## cubic BAs (F-43m), vacancy of B, in its lowest form at each charge
r2SCAN results
remark: not checked against measurements
lowest eigenvalue of the elastic dipole tensor in charge state -2, with the Fermi level at the VBM (positive for lattice expansion): -6.5 eV
intermediate principal double-force moment of the defect (elastic dipole, positive = expansive), charge -2, Fermi level at the top of the valence band: 1.1 eV
largest principal value of the elastic dipole tensor in charge state -2 with the Fermi level at the VBM (positive for lattice expansion): 1.1 eV

## free pair of neutral argon and bismuth atoms, lowest state found, E_int/Vnn, with Vnn the nuclear repulsion energy
scalar-relativistic r²SCAN results
remark: not checked against measurements
screening function at an interatomic distance of 0.7 Å: 0.0237
screening function at an interatomic distance of 0.8 Å: 0.0167
screening function at an interatomic distance of 0.9 Å: 0.0121

## Si0.5Ge0.5(100)-2×1 capped with one F per dimer atom, etch step (*Ge)2(*SiF)GeF + HF(g) → (*Ge)(*SiF)GeF2 + *GeH (HF breaking the Ge-Ge back bond), simulation cell with a 1.22 nm² cross-section parallel to the surface
transition-state theory on r²SCAN+rVV10 results
remark: this method missed its lab check on barriers; one random arrangement of the alloy
log10 r (r in s⁻¹ per free site) from the gas phase at 1 Torr, 25 °C: -14.7
log10 r (r in s⁻¹ per free site) from the gas phase at 1 Torr, 250 °C: -7.2
log10 r (r in s⁻¹ per free site) from the gas phase at 1 Torr, 600 °C: -3.1
log10 of the rate constant (s⁻¹) from the adsorbed state at 25 °C: -13.9
log10 of the rate constant (s⁻¹) from the adsorbed state at 250 °C: -2.6
log10 of the rate constant (s⁻¹) from the adsorbed state at 600 °C: 3.5

## a-SiO2 with 4.1 F/nm², RuO4 adsorbed, cell footprint 1.45 nm²
HSE06-D3(BJ)//r²SCAN+rVV10 results
remark: not checked against measurements; one patch of a glass that a learned potential made; the slab has a lower form
adsorption energy for molecular (undissociated) adsorption, negative if favorable: -0.61 eV

## β-Si3N4(0001) with 6.0 OH and 6.0 NH per nm², carrying the product of O-H* + Ru(EtCp)2 → O-Ru(EtCp)* + EtCpH, reaction Ru(EtCp)* + H2 → RuH* + EtCpH, cell footprint 1.50 nm²
ωB97M-V//r²SCAN+rVV10 results
remark: not checked against measurements; the slab has a lower form
energy of the adsorbed products relative to the separated reactants: 0.31 eV
overall reaction energy, separated reactants to separated products (annealed surface): 3.02 eV

## gas-phase reaction Ru(C2H5)Cp(CO)2 + SiH(NH2)3 → RuH(C2H5)(CO)2 + Si(NH2)3(cyclo[CHCHCHCHCH]), second reactant: a molecular model of a hydride on nitride; surface modeled: silicon nitride
ωB97X-V results
Ru-H distance (new bond, first product): 1.54 Å
Mayer's bond order for the new ruthenium-hydrogen bond in the first-listed product: 0.92
Hirshfeld atomic charge of ruthenium in product 1: 0.28 e

## single Cu adatom on bare wurtzite ZnO(10-10)
r²SCAN+rVV10 results
adatom–O bond length (shortest) at the lowest-barrier diffusion transition state: 2.17 Å
elevation above the unadsorbed surface's outermost atom at the activated state of the easiest hop: 1.09 Å
Bader charge at the transition state for the most favourable hop: 0.32 e
absolute Hirshfeld spin moment of the adatom at the saddle point of the easiest hop: 0.35 μB

## 4-formula-unit SrTiO3 perovskite supercell with 1 Hf substituted for Ti, epitaxial (110) film, 0% in-plane biaxial strain, P1 symmetry, axes apc ≤ bpc
LDA results
remark: the same calculation in PBEsol on the r2SCAN+rVV10 structure missed its lab check; for one orientation of the dopants
high-frequency dielectric constant along a: 5.66
high-frequency dielectric constant along b: 5.66
ε∞ (E ∥ c): 5.62

## aqueous cleavage of the Si-O bond of Si(OH)3-OCH3 (a cluster model of deposited SiO2) by water, in neat water with 3 additional explicit waters, associative route
ωB97M-V/C-PCM//B3LYP-D4 results
remark: this method missed its lab check
ΔG of the product complex vs. separated reactants (25 °C): 10.1 kJ mol⁻¹

## gaseous SiCl3CH2CHCH2
ωB97X-D3(BJ) results
net dipole moment: 1.86 D

## the aqueous cleavage of the Si-H bond of Si(SiH3)(CH3)(OH)-H (a cluster model of silicon with carbon) by OH⁻, 3 further explicit waters, etchant at 1 mol/L, associative path
LC-ωPBE-D3(BJ)/SMD//B3LYP-D4 results
remark: this method missed its lab check
Gibbs free energy barrier at 25 °C (largest rise from the reactants or any preceding minimum): 59.8 kJ mol⁻¹
log₁₀(k_TST/s⁻¹) per bond (25 °C, [etchant] = 1 M): 2.3

## nonpolar o-phase (Pbcn) HfO2 (111) film with 5 layers of metal ions and vacuum on both sides, indexing cell: 4.9 × 5.7 × 5.2 Å, in-plane lattice: relaxed, reference area: as cut, surfaces: bare
one-shot HSE06 on r²SCAN+rVV10 orbitals and geometries results
remark: not checked against measurements; the film left that phase as it relaxed, and what it became depends on the search; the k-mesh can miss a band edge
mean ionization potential (IP) of the top and bottom surfaces: 8.00 eV
mean electron affinity of the two faces: 2.20 eV
calculated band gap (counting any surface states): 5.8 eV

## uncovered (110) face of tungsten, Cl atom (bonded to 3 W of the surface; one of 3 alike) of reacted Si(nPr)Cl3 (split into C3H7Si (on W) and 3 × Cl (on W)), adsorbed at a surface density of 0.88 × 10¹⁴ per cm²
RPBE ΔSCF on r²SCAN+rVV10 geometries results
remark: not checked against measurements; other products may be lower
core-level Cl 2p3/2 binding-energy shift (relative to Cl bonded to Si in gaseous Si(nPr)Cl3, after adding the adsorbate-free surface's work function): -1.69 eV

## interstitial oxygen in amorphous indium zinc oxide (In:Zn = 1:2), at a site where it rests at charge 0 as a peroxide ion, with O bonded to Zn at 1.97 Å, In at 2.09 Å, and O bonded to Zn at 2.06 Å, Zn at 2.12 Å, Zn at 2.18 Å, Fermi level at the conduction band minimum, against ½O2
DD-PBE0 results
remark: a learned potential made the glass; not checked against measurements, and a related check on crystals missed; a single hole may be bound too weakly; one site in one model; a lower form of another sort isn't counted
E^f (q = -1): 0.31 eV

## reaction Ti(C2H5)CpCl2* + H* → TiCpCl2* + C2H6* on Al-terminated Al3Ti(110)
optB88-vdW//rev-vdW-DF2 results
remark: this method puts whole depositions too far uphill; a bond is so stretched that an adsorbate may be little more than its pieces
surface reaction energy ΔE, each adsorbate in its own cell: -1.18 eV

## hexafluoroacetylacetone (enol) adsorbed on bare bixbyite Y2O3(111), not dissociated, surface concentration 0.52E14 cm-2
r²SCAN+rVV10 results
remark: at best metastable, as a reacted form is lower in r2SCAN+rVV10
net charge of the adsorbed species by Bader partitioning: -0.40 e
E_vac(after adsorption) − E_vac(before adsorption): 0.03 eV

## self-supporting (112)-cut sheet of tetragonal anatase (I41/amd) TiO2 made up of 6 layers of cations, 3 HF adsorbed on each surface per 29 Å² cell
HSE06 on r²SCAN+rVV10 geometries results
remark: not checked against measurements; some molecules are loosely bound and turn easily; sensitive to the arrangement of H; the k-mesh can miss a band edge
mean electron affinity χ of the two faces, referenced to the bulk conduction band minimum: 5.29 eV

## zero-bias junction of w-GaN(0001) with Ta-terminated TaC(111) on both sides, 8 cation planes thick, rock-salt TaC strained to fit the film, single domain, at the interface that the polarization points away from
r²SCAN+rVV10 results
remark: not checked against measurements; an interface reacted
surface density of contacts between the film's N and the electrode's Ta: 11.4 per nm²
minimum d(N–Ta) across the interface (film N, electrode Ta): 2.10 Å
average N–Ta contact length (N in the film, Ta in the electrode): 2.10 Å
surface density of contacts between the film's Ga and the electrode's Ta: 34.2 per nm²
minimum d(Ga–Ta) across the interface (film Ga, electrode Ta): 3.27 Å
average Ga–Ta contact length (Ga in the film, Ta in the electrode): 3.28 Å

## the gas-phase protolysis MoO2Cl2 + HN(CH3)2 → MoO2(N(CH3)2)Cl + HCl
PBE0-D3(BJ)//ωB97X-D3(BJ) results
remark: the same calculation in ωB97M-V missed its lab check on transition metals' reaction enthalpies
enthalpy change from reactants to products at 298 K: 8.3 kJ mol⁻¹

## free pair of neutral fluorine and magnesium atoms, zero of energy at infinitely separated atoms, lowest electronic state obtained
scalar-relativistic ωB97M-V results
remark: not checked against measurements
two-body interaction energy at 0.4 Å separation: 540.9 eV
two-body interaction energy at 0.45 Å separation: 388.6 eV
two-body interaction energy at 0.5 Å separation: 286.0 eV
two-body interaction energy at 0.6 Å separation: 166.5 eV
two-body interaction energy at 0.7 Å separation: 106.8 eV
two-body interaction energy at 0.8 Å separation: 73.14 eV

## layered hexagonal (held flat) GaN with Sc on 50% of the cation sites, stress-free, one quasi-random Ga24Sc24N48 cell
r²SCAN+rVV10 results
a-axis length: 3.521 Å
lattice parameter c: 4.503 Å

## TaC (Fm-3m, #225), Ni diffusing by the vacancy mechanism, substituting for C, as a complex with a vacant C site
RPBE on r²SCAN geometries results
remark: not checked against measurements
binding energy of the solute–vacancy pair (positive values mean binding): 0.10 eV

## freestanding (010)-oriented ZrO2 thin film 3 cation layers thick, cut from the ferroelectric orthorhombic Pca2_1 phase, polar c axis, bare surfaces
PBEsol on r²SCAN+rVV10 geometries results
remark: not checked against measurements
energy of the parent bulk crystal relative to the bulk monoclinic (P21/c) phase: 52.3 meV per cation

## amorphous Ga-Zn oxide (Ga:Zn = 1:2), Zn atom (neighbours O at 1.94, 1.95, 1.97 and 1.99 Å; nearest metal Ga at 2.83 Å; 2.58 Å from the defect) at interstitial H (charge 0; as H on metal; nearest metals Zn at 1.8 Å, Zn at 1.8 Å, Zn at 2.0 Å, Zn at 2.6 Å and Ga at 2.8 Å)
r2SCAN results
remark: a learned potential made the glass; the structure isn't a minimum in HSE06; this form is never the stable one in HSE06
s-orbital spin population in the atom's PAW sphere: -0.002 electrons
p-orbital spin population in the atom's PAW sphere: -0.002 electrons
l = 2 spin population in the atom's PAW augmentation sphere: 0.002 electrons

## a 6-atom Al cluster on bare cubic TaN(100), distorted, unreacted with the surface
RPBE results
remark: the same calculation in r2SCAN+rVV10 missed its lab check; a larger cell may hold a lower, longer shape; a soft, vacancy-free slab, unlike the real crystal
energy of the heaped or upright form less the flat-lying form: -0.29 eV

## cleavage of the Si–Si bond in the Si cluster model SiH2(OH)-SiH2F by aqueous OH⁻, plus 3 explicit H2O, etchant conc. 1 M, proceeding associatively
DLPNO-CCSD(T)/CBS//B3LYP-D4 plus ωB97M-V/SMD solvation results
remark: this method missed its lab check
ΔG(separated reactants → reactant complex) at 25 °C: -14.9 kJ mol⁻¹
ΔG‡(TS1) vs. separated reactants (Si–O formation + H transfer, 25 °C): 35.8 kJ mol⁻¹
free energy of intermediate 1 (adduct) at 25 °C with respect to the separated reactants: -4.4 kJ mol⁻¹
ΔG(separated reactants → TS2) for Si–Si bond cleavage at 25 °C: 20.3 kJ mol⁻¹
ΔG of the second intermediate vs. separated reactants (bond broken, new group bound to the center, 25 °C): -8.2 kJ mol⁻¹
free energy of the H-transfer transition state TS3 relative to the isolated reactants at 25 °C: -4.0 kJ mol⁻¹

## aqueous [Co(NH3)(H2O)5]³⁺, octahedral, singlet
ωB97M-V/SMD//B3LYP-D4 with no outer waters results
Co–NH3 Wiberg bond index: 0.54
smallest Co–O(water) Wiberg bond index (WBI): 0.29
greatest Co–Ow Wiberg index among the water ligands: 0.35

## amorphous Ta2O5, one Ar atom, at one cell's bottleneck, centred 1.24 Å from the nearest atom of the undisturbed glass, closest contact Ar to O 2.64 Å, at the transition state
r²SCAN+rVV10 results
remark: a learned potential made the glass; bonds of the glass change; one of the path's saddles is unconfirmed, so the barrier may be too low
ω_harm of the guest (highest mode, fixed host): 260 cm-1
harmonic wavenumber ν̃ of the 2nd highest guest mode in a rigid glass matrix: 200 cm-1

## gaseous AlHI, name: hydridoiodoaluminium
r²SCAN-D4//ωB97X-D3(BJ) results
adiabatic IE: 7.27 eV

## reaction Mo(O)HCl(g) → Mo(O)H(g) + Cl(g)
r²SCAN-D4//ωB97X-D3(BJ) results
remark: not checked against measurements
bond dissociation energy at 0 K: 4.71 eV

## amorphous InGaZnO4 (cooled at 270 K/ps), In atom (neighbours O at 2.04, 2.12, 2.16, 2.20, 2.27 and 2.36 Å; nearest metal Ga at 3.11 Å), defect-free, quenched sample 5
r²SCAN ΔSCF results
remark: not checked against measurements; a learned potential made the glass
In 3d binding energy relative to the average for indium in the defect-free film: -0.19 eV

## single W adatom on Ru(0001) with Al in a quarter of its top layer
PBEsol results
remark: the added element's arrangement is assumed
nearest Ru neighbor distance at the minimum-energy binding site: 2.33 Å
zad − z_top(clean) at the lowest-energy site: 1.51 Å
Bader charge at the preferred adsorption site: 0.44 e
absolute value of the Hirshfeld-projected spin moment on the adatom, most stable site: 0.00 μB